tetragonal GaMn₃ was studied in PBEsol+DMFT, where its largest lasting moment of a d shell in the paramagnet equals 2.940 μB and its largest instantaneous moment of a d shell equals 3.271 μB.
CsF₆KSb (No. 156) was studied in SevenNet-0 (machine-learned potential), where its formation energy equals -2.57 eV per atom.
YZn2Ge2 (P-3m1) was studied in r2SCAN, where its density equals 6.023 g/cm³, its mean distance to the nearest neighbour equals 2.592 Å, its lattice constant a equals 4.155 Å, its lattice constant c equals 6.728 Å and its mean distance from the Zn site to its 4 nearest neighbours equals 2.524 Å.
Ti3RuAl3Sn2 (P-62m) was studied in PBEsol, where its resistivity at 300 K equals 104.6 μΩ cm.
Within rev-vdW-DF2, Co₃GeIn₂ (No. 65) (remark: doubtful: it includes the strain energy of another functional's geometry) is found to have a formation energy of 0.04 eV per atom.
Within rev-vdW-DF2, CoGa₂ (No. 123) (+2% biaxial strain parallel to (110)) is found to have a calculated band gap of 0.00 eV.
Ba2Mg3Si (R-3m) was studied in mBEEF, where its density of states within about 0.2 eV of the Fermi level equals 0.589 states/eV per atom.
Within r2SCAN, As₂B₃InP₂ (No. 8) is found to have a formation energy of -0.05 eV per atom.